| Crystal | Space group | System | experimental value | Method | Remark | Surface energy [J/m²] |
|---|---|---|---|---|---|---|
| Ca₄N₂BrI | R3̄m, rhombohedral | (112̄0) surface, film 3.7 angstroms in thickness | - | r2SCAN | - | 0.53 |
| Hf2Zr2VN5 | C2/m | (100) surface, 13.7 Å film | - | HISS | doubtful: it includes the strain energy of another functional's geometry | 3.07 |
| SrCa₂Te₃ | P3̄m1, trigonal | (101̄0) surface, film 11.8 angstroms in thickness | - | PET-OMAD-S (machine-learned potential) | - | 0.87 |
| KGeF₃ | P2₁/m, monoclinic | (010) surface, film 11.2 angstroms in thickness | - | LDA | doubtful: it includes the strain energy of another functional's geometry | 0.31 |
| Ta | Im-3m | (311) surface, 4.5 Å film | Ta (bcc, Im-3m): mean surface energy 2.8 J/m² | PET-MAD-S 1.6 (machine-learned potential) | - | 2.94 |
| NaAsS₂ | C2/c, monoclinic | (001) surface, film 5.5 angstroms in thickness | - | rev-vdW-DF2 | doubtful: it includes the strain energy of another functional's geometry | 0.24 |
| Ti2FeIr | P4/mmm | (110) surface, 4.2 Å film | - | r2SCAN | doubtful | 2.19 |
| Mn3FeNi2 | P4/mmm | (110) surface, 6.0 Å film | - | PET-OMat-S (machine-learned potential) | - | 1.98 |
| RuFeSi | Cmcm, orthorhombic | (100) surface, film 5.7 angstroms in thickness | - | r2SCAN | doubtful: it includes the strain energy of another functional's geometry | 2.35 |
| BaPd₂Sb₂ | P4/nmm, tetragonal | (100) surface, film 4.7 angstroms in thickness | - | PET-OMat-S (machine-learned potential) | - | 0.48 |
| Fe2Co2Al | R-3m | (10-11) surface, 9.9 Å film | - | EAM (force field) | - | 2.09 |
| Co₄Pt₃Pd₂Ni | P4/mmm, tetragonal | (110) surface, film 7.5 angstroms in thickness | - | PBEsol | - | 2.40 |